According to r²SCAN+rVV10 with HSE06 band edges, a F atom occupying a S lattice site in orthorhombic SnS in Pnma (remark: further charges may be stable) has a zero-phonon line energy E<sub>ZPL</sub> for capture of a hole by the defect with charge -1 of 0.91 eV, an E<sub>rel</sub> (h⁺ capture at q = -1) of 0.36 eV, a mean phonon energy of the q → q + 1 hole-capture transition with q = -1 of 15 meV, a classical barrier ΔE<sub>b</sub> for non-radiative hole capture in the -1 charge state of 0.21 eV, an emission peak energy for radiative hole capture in charge state -1 of 0.55 eV and a luminescence band width at 300 K for capture of a hole by the defect with charge -1 of 0.33 eV.
At the DFT-r2SCAN level, dilute-limit Fe incorporation in In<sub>5</sub>Ti<sub>2</sub> in P4/mbm (remark: it replaces In) shows an E<sub>sol</sub> at the solubility limit of 0.59 eV, a ΔV of -7.8 Å³ per solute atom and a solute magnetic moment of 3.0 μ_B.
At the DFT-r2SCAN level, Mo<sub>3</sub>Sc<sub>2</sub>O<sub>12</sub> in Pbcn shows a volume of 18 Å³ per atom.
At the DFT-r2SCAN level, DyB₂C₂(001) surface in P4/mbm (top layer a half layer of Dy, then B₂C₂) shows a surface energy per unit area of 1.8 J/m^2.
At the r²SCAN with HSE06 band edges level, a Cl atom occupying an O lattice site in TiHfO<sub>4</sub> in P-1 (crystallographic site 2i, (x, y, z) = (0.22, 0.08, 0.88)) shows a luminescence band width at 300 K for capture of a hole by the defect with charge 0 of 0.55 eV.
According to CCSD(T) embedded in RPA+, Cl hopping between interstitial positions in GaN (q = -1) (remark: this method missed its lab check) has a migration barrier in the (0 0 1) plane of 1.21 eV.
At the DFT-HSE06 level, Na2Pb2O3 in C2/m shows a calculated band gap of the monolayer of 3.62 eV.
According to r²SCAN with HSE06 band edges, a Li atom occupying a Sr lattice site in Hg<sub>2</sub>SrO<sub>2</sub>Cl<sub>2</sub> in P2<sub>1</sub>/c (at the chemical potentials of the host's decomposition phases) (remark: further charges may be stable) has an E<sub>f</sub>(q = +1, E<sub>F</sub> = E<sub>VBM</sub>) of 2.62 eV, an E<sub>f</sub>(q = 0, E<sub>F</sub> = E<sub>VBM</sub>) of 2.17 eV and an E<sub>f</sub>(q = -1, E<sub>F</sub> = E<sub>VBM</sub>) of 3.19 eV.
According to DFT-r2SCAN, the (010) surface of MnRhAs2 in Pmc21 (ending in As over Rh) has a work function of 4.8 eV.
According to DFT-r2SCAN, dilute-limit V incorporation in Ni<sub>2</sub>Ge in Pnma (remark: it replaces Ni) has an E<sub>sol</sub> at the solubility limit of 0.58 eV, a ΔV of 4.7 Å³ per solute atom and a solute magnetic moment of 1.6 μ_B.
According to DFT-r2SCAN, the (110) surface of SrNi2B2 in Cmcm (ending in SrNi2 over 2 B) has a surface energy per unit area of 1.9 J/m^2.
According to DFT-r2SCAN, the (110) surface of Cu2ZnSiS4 in Pmn21 (ending in ZnS over CuS) has a surface energy per unit area of 0.3 J/m^2.
At the DFT-r2SCAN level, a neutral Al vacancy in Co6Al5Ge in Cmmm (site 2b at 0.5 0 0, Al-rich) (remark: ends as Co on Al's site beside a vacancy of Co) shows an energy of formation of 2.6 eV.
At the DFT-HSE06 level, the (10-1) surface of SrMgB2O5 in P21/c (ending in half a plane of Sr over Mg, O, O, O, B4O4, O, O, O, Mg and 2 Sr, from the bulk band edges) shows a CBM depth below vacuum of -0.8 eV.
According to r²SCAN+rVV10 with HSE06 band edges, a Cd-site vacancy in ZnCdSe<sub>2</sub> in Pmn2<sub>1</sub> (remark: further charges may be stable) has a zero-phonon line (ZPL) for electron capture at q = -1 of 1.00 eV, a Franck–Condon relaxation energy on electron trapping by the -1 charge state of 0.29 eV, a mean energy of the phonons coupled to electron capture by a center of charge -1 of 17 meV, a lower bound on the Huang–Rhys factor S for electron capture in charge state -1 of 17.4, a classical energy barrier to non-radiative electron capture by the defect in charge state -1 of 0.44 eV and a luminescence peak if a centre of charge -1 captures an electron radiatively of 0.71 eV.
According to DFT-r2SCAN, the RhNi<sub>4</sub>Nb (100) surface in F-43m (a half layer of Rh termination above 2 Ni) has a work function of 4.8 eV.
According to DFT-HSE06, a Ga-site vacancy in Ga<sub>3</sub>ZnON<sub>3</sub> in P1 (site at 0.5 0.0 0.51, multiplicity 1, Wyckoff letter a) (remark: further charges may be stable) has a triple acceptor level (3−/2−) above E<sub>v</sub> of 2.51 eV and a triple acceptor level (3−/2−) below E<sub>c</sub> of 0.10 eV.
At the r²SCAN+rVV10 with HSE06 band edges level, a Mg atom occupying a Ga lattice site in Ga<sub>2</sub>TeS<sub>2</sub> in Cc (site at 0.15 0.41 0.48, multiplicity 4, Wyckoff letter a) (remark: further charges may be stable) shows an unpaired electron count at charge 0 of 1 and an unpaired electron count at charge -1 of 0.00.
At the DFT-r2SCAN level, the Cu<sub>2</sub>SrGeS<sub>4</sub> (01-12) surface in P3<sub>2</sub>21 (S termination above CuS) shows a surface energy per unit area of 0.6 J/m^2.
According to DFT-r2SCAN, a N atom occupying an O lattice site complexed with a C atom occupying an O lattice site in β-Ga<sub>2</sub>O<sub>3</sub> (remark: C_O–N_O(+4) may not be converged; the host may rearrange around C_O–N_O(+4)) has a complex binding energy for C<sub>O</sub><sup>4+</sup> + N<sub>O</sub><sup>0</sup> -> (C<sub>O</sub>-N<sub>O</sub>)<sup>4+</sup> (positive if bound) of 1.00 eV.
According to DFT-HSE06, the (11-20) surface of Te in R-3 (ending in Te over Te and Te, from the bulk band edges) has a VBM depth below vacuum of 4.9 eV. In the lab, Te (P3121) shows an ionisation energy of 4.9 eV (sum of gap and electron affinity).
According to r²SCAN with HSE06 band edges, a Zn-site vacancy in Zn<sub>2</sub>GeSiN<sub>4</sub> in I-4 (Wyckoff 2c, x = 0, y = 0.5, z = 0.25, at equilibrium with the competing phases the host would decompose into) has an E<sub>f</sub>(q = +4, E<sub>F</sub> = E<sub>VBM</sub>) of 4.11 eV, an E<sub>f</sub>(q = -1, E<sub>F</sub> = E<sub>VBM</sub>) of 6.58 eV and an E<sub>f</sub>(q = -2, E<sub>F</sub> = E<sub>VBM</sub>) of 8.35 eV.
According to r²SCAN with HSE06 band edges, the K self-interstitial in Na<sub>2</sub>K<sub>4</sub>Si<sub>6</sub>O<sub>15</sub> in C2/c (remark: further charges may be stable) has an unpaired electron count at charge +1 of 0.00 and an unpaired electron count at charge 0 of 1.
At the r²SCAN with HSE06 band edges level, an Al atom occupying a Ge lattice site in Sr<sub>7</sub>GeN<sub>6</sub> in Pbcn shows an acceptor level (−/0) above E<sub>v</sub> of 0.61 eV and an acceptor level (−/0) below E<sub>c</sub> of 1.54 eV.
According to DFT-HSE06, a S atom occupying a P lattice site in Ba<sub>2</sub>GeP<sub>2</sub> in P2<sub>1</sub>/c (at (0.24, 0.6, 0.66) on a 4e lattice site) (remark: further charges may be stable) has a transition level (−/+) above E<sub>v</sub> of 0.79 eV and a transition level (−/+) below E<sub>c</sub> of 0.15 eV.
According to DFT-HSE06, the (010) surface of MnAl2Se2S2 in C2 (ending in half a plane of Al over 2 S, from the bulk band edges) has a CBM depth below vacuum of 4.4 eV.
According to DFT-r2SCAN, La3CrWO6S3 in P63/m has a formation enthalpy of -2.8 eV per atom.
At the r²SCAN with HSE06 band edges level, a Cl atom occupying an O lattice site in V<sub>2</sub>O<sub>11</sub>Se<sub>2</sub> in C2/c (frac. coords [0.15, 0.12, 0.91], Wyckoff symbol 8f) shows a zero-phonon line energy E<sub>ZPL</sub> for capture of a hole by the defect with charge 0 of 2.48 eV, an E<sub>rel</sub> (h⁺ capture at q = 0) of 0.65 eV, a mean phonon energy of the q → q + 1 hole-capture transition with q = 0 of 86 meV, a lower-bound estimate of the Huang–Rhys parameter S for hole trapping in charge state 0 of 7.6, a classical barrier ΔE<sub>b</sub> for non-radiative hole capture in the 0 charge state of 1.30 eV and an emission peak energy for radiative hole capture in charge state 0 of 1.84 eV.
At the DFT-HSE06 level, an O-site vacancy complexed with a Li atom occupying a Zn lattice site in ZnO (remark: Li_Zn probably holds its hole too weakly here) shows a complex binding energy for Fermi level in the middle of the gap (positive if bound) of 1.39 eV and a complex binding energy for Fermi level at the conduction band minimum (positive if bound) of 0.21 eV.
At the r²SCAN with HSE06 band edges level, a N atom occupying an O lattice site in monoclinic NbAlO<sub>4</sub> (crystallographic site 4i, (x, y, z) = (0.36, 0, 0.3)) shows a zero-phonon line (ZPL) for electron capture at q = 0 of 2.85 eV, a Franck–Condon relaxation energy on electron trapping by the 0 charge state of 1.12 eV, a mean energy of the phonons coupled to electron capture by a center of charge 0 of 68 meV, a lower bound on the Huang–Rhys factor S for electron capture in charge state 0 of 16.6, a classical energy barrier to non-radiative electron capture by the defect in charge state 0 of 0.67 eV and a luminescence peak if a centre of charge 0 captures an electron radiatively of 1.73 eV.
At the DFT-r2SCAN level, the Pd<sub>4</sub>TiZr<sub>2</sub>As<sub>4</sub> (001) surface in Pm (a half layer of As termination above Zr) shows a work function of 4.8 eV.
At the r²SCAN with HSE06 band edges level, a Eu atom occupying an Y lattice site in YSeF in P2<sub>1</sub>/m (at (0.54, 0.25, 0.37) on a 2e lattice site) shows an acceptor level (−/0) above E<sub>v</sub> of 1.31 eV and an acceptor level (−/0) below E<sub>c</sub> of 1.74 eV.